Q: What does PBE0-D3(BJ)/SMD//B3LYP-D4 give for the cleavage of the Si–O bond by aqueous HF2⁻ in the SiF3-OSiH3 cluster model of SiO2 (3 added explicit waters, c(etchant) = 1 mol/L, along the associative path) (remark: this method missed its lab check)?
A: The ΔG_TS1 referenced to the separate reactants (Si–F bond making and H transfer, T = 25 °C) is 25.5 kJ mol⁻¹.

Task: estimate the ωB97M-V/C-PCM//B3LYP-D4 result for the wet-etch step in which HF2⁻(aq) breaks the Si-Si bond of SiH2(OH)-Si(SiH3)2GeH3 (cluster model of SiGe) (3 added explicit waters, c(etchant) = 1 mol/L, along the associative path) (remark: this method missed its lab check; no saddle was found, so a constrained structure stands in for it).
Answer: Gibbs free energy change at 25 °C from the separated reactants to transition state 1 (Si-F bond-forming step) 65.7 kJ mol⁻¹ and ΔG(separated reactants → TS2) for Si–Si bond cleavage at 25 °C 30.6 kJ mol⁻¹

Q: What does PBE0-D3(BJ)/SMD//B3LYP-D4 give for the aqueous cleavage of the Ge-H bond of GeH3-H by OH⁻ with N(CH3)4⁺ (3 further explicit waters, etchant at 1 mol/L, its parts already together, associative path) (remark: this method missed its lab check; the vibrations don't confirm a saddle)?
A: The Gibbs free energy change at 25 °C from the separated reactants to transition state 1 (Ge-O bond-forming step) is 103.5 kJ mol⁻¹.

Q: What does PBE0-D3(BJ)/SMD//B3LYP-D4 give for the aqueous oxidation of the Si-H bond of Si(SiH3)2F-H (a cluster model of silicon) by peracetic acid with HF (3 further explicit waters, etchant at 1 mol/L, its parts already together, multistep oxidation) (remark: this method missed its lab check; in ωB97M-V/SMD it lies below a neighboring minimum, so is no barrier from that side)?
A: The ΔG_TS1 referenced to the separate reactants (Si–O bond making and H transfer, T = 25 °C) is 31.9 kJ mol⁻¹.

Q: What does ωB97M-V/C-PCM//B3LYP-D4 give for the wet-etch step in which HF and H3O⁺ in water jointly break the Si-Ge bond of the SiGe cluster model SiH2(GeH3)-GeH3 (associative mechanism, 3 additional explicit waters, preformed etchant complex at 1 mol/L) (remark: this method missed its lab check; no saddle was found, so a constrained structure stands in for it)?
A: The ΔG_TS1 referenced to the separate reactants (Si–F bond making and H transfer, T = 25 °C) is 144.9 kJ mol⁻¹.

Q: What does PBE0-D3(BJ)/SMD//B3LYP-D4 give for Ge-Si bond breaking by HF(aq) in SiGe modeled as a Ge(OH)F2-SiH3 cluster (3 added explicit waters, c(etchant) = 1 mol/L, along the associative path) (remark: this method missed its lab check; in ωB97M-V/SMD it lies below a neighboring minimum, so is no barrier from that side)?
A: The ΔG_TS1 referenced to the separate reactants (Ge–F bond making and H transfer, T = 25 °C) is 23.7 kJ mol⁻¹.

Task: estimate the PBE0-D3(BJ)/SMD//B3LYP-D4 result for the aqueous hydrolysis of the silicon model compound Si(OH)3-Si(SiH3)3 at the Si-Si bond (extra explicit H2O: 3, medium: pure water, mechanism: associative) (remark: this method missed its lab check; in ωB97M-V/SMD it lies below a neighboring minimum, so is no barrier from that side).
Answer: Gibbs free energy change at 25 °C from the separated reactants to transition state 1 (Si-O bond-forming step) 62.7 kJ mol⁻¹

Task: estimate the r2SCAN-D4/SMD//B3LYP-D4 result for the aqueous-phase reaction of HF2⁻ with GeH2(GeH3)-GeH3 (Ge cluster model) that breaks the Ge-Ge bond (explicit solvation by 4 extra waters, 1 molar etchant, direct channel, not via an adduct) (remark: this method missed its lab check; no saddle was found, so a constrained structure stands in for it).
Answer: G(TS1) − G(separated reactants) for Ge-F formation and Ge-Ge cleavage at 25 °C 144.1 kJ mol⁻¹

Task: estimate the r2SCAN-D4/SMD//B3LYP-D4 result for the aqueous cleavage of the Ga-O bond of [Ga(OH)3-OSi(OH)3]⁻ (a cluster model of a silicate of Ga) by H2O2 (keeping its O-O bond) (3 additional explicit H₂O, etchant at 1 mol L⁻¹, path starting with binding of the new group at the metal center) (remark: this method missed its lab check; includes the metal's uptake of water; the metal may hold too few waters; forms with a further bridge, which can be much lower, were left out).
Answer: ΔG_TS1 referenced to the separate reactants (Ga–O bond making and H transfer, T = 25 °C) 22.9 kJ mol⁻¹

Task: estimate the PBE0-D3(BJ)/SMD//B3LYP-D4 result for the aqueous cleavage of the Si-N bond of SiCl(OH)2-NHSiH3 (a cluster model of nitride with leftover Cl) by HF with H3PO4 (associative mechanism, 3 additional explicit waters, preformed etchant complex at 1 mol/L) (remark: this method missed its lab check; in ωB97M-V/SMD it lies below a neighboring minimum, so is no barrier from that side).
Answer: ΔG_TS1 referenced to the separate reactants (Si–O bond making and H transfer, T = 25 °C) 41.2 kJ mol⁻¹ and free energy of the hydrogen-transfer transition state TS2 with respect to the isolated reactants at 25 °C 39.2 kJ mol⁻¹

Task: estimate the LC-ωPBE-D3(BJ)/SMD//B3LYP-D4 result for the aqueous cleavage of the Si-Ge bond of Si(GeH3)(OH)2-GeH3 (a cluster model of SiGe) by HF with HCl (3 further explicit waters, etchant at 1 mol/L, its parts already together, associative path) (remark: this method missed its lab check).
Answer: ΔG_TS1 referenced to the separate reactants (Si–F bond making and H transfer, T = 25 °C) 51.5 kJ mol⁻¹, Gibbs energy change from the separated reactants to the first intermediate (adduct) at 25 °C 23.6 kJ mol⁻¹, free energy of intermediate 2 (an adduct) with respect to the isolated reactants at 25 °C 69.2 kJ mol⁻¹, Gibbs energy ΔG of the Si–Ge bond-breaking transition state TS3 at 25 °C referenced to infinitely separated reactants 97.1 kJ mol⁻¹ and free-energy change for forming the third intermediate (cleaved bond, new group at the reaction centre) from the separated reactants at 25 °C 80.9 kJ mol⁻¹

Q: What does ωB97M-V/C-PCM//B3LYP-D4 give for the aqueous oxidation of the Ge-Ge bond of Ge(OGeH3)(GeH3)2-GeH3 (a cluster model of germanium under its native oxide) by HO2⁻ (3 extra explicit H2O, [etchant] = 1 M, multistep oxidation pathway) (remark: this method missed its lab check; no saddle was found, so a constrained structure stands in for it)?
A: The Gibbs free energy change at 25 °C from the separated reactants to transition state 1 (Ge-O bond-forming step) is 38.0 kJ mol⁻¹.

Task: estimate the PBE0-D3(BJ)/SMD//B3LYP-D4 result for the aqueous-phase HF attack that cleaves the Y–O bond of the Y-silicate model cluster Y(OH)2(H2O)-OSi(OH)3 (3 additional explicit H₂O, etchant at 1 mol L⁻¹, path starting with binding of the new group at the metal center) (remark: this method missed its lab check; includes the metal's uptake of water; the metal may hold too few waters; forms with a further bridge, which can be much lower, were left out).
Answer: Gibbs free energy change at 25 °C from the separated reactants to transition state 1 (Y-F bond-forming step) -49.0 kJ mol⁻¹, ΔG of the intermediate vs. separated reactants (bond intact, new ligand other than H2O on the metal, 25 °C) -86.0 kJ mol⁻¹ and G_rel(TS2) at 25 °C (Y–O bond rupture, isolated reactants = 0) -53.0 kJ mol⁻¹

Task: estimate the ωB97M-V/SMD//B3LYP-D4 result for the aqueous cleavage of the Ga-N bond of GaCl2(H2O)-NH2 (a cluster model of GaN) by HBr (3 further explicit waters, etchant at 1 mol/L, its parts already together, a path on which the metal first binds the new group) (remark: this method missed its lab check; includes the metal's uptake of water; the metal may hold too few waters).
Answer: Gibbs free energy change at 25 °C from the separated reactants to transition state 1 (Ga-Br bond-forming step) 7.7 kJ mol⁻¹

Q: What does ωB97M-V/C-PCM//B3LYP-D4 give for Si-Cl bond breaking on halogen-etched silicon with H2O as the attacking species (Si(SiH3)3-Cl cluster, aq.) (extra explicit H2O: 2, medium: pure water, mechanism: associative) (remark: this method missed its lab check; no saddle was found, so a constrained structure stands in for it)?
A: The Gibbs free energy change at 25 °C from the separated reactants to transition state 1 (Si-O bond-forming step) is 29.0 kJ mol⁻¹.

Q: What does PBE0-D3(BJ)/SMD//B3LYP-D4 give for Si–N bond cleavage by aqueous HF2⁻ in the silicon nitride cluster model SiF3-N(SiH3)2 (6 added explicit waters, c(etchant) = 1 mol/L, along the associative path) (remark: this method missed its lab check; no saddle was found, so a constrained structure stands in for it)?
A: The Gibbs free energy change at 25 °C from the separated reactants to transition state 1 (Si-F bond-forming step) is 40.5 kJ mol⁻¹.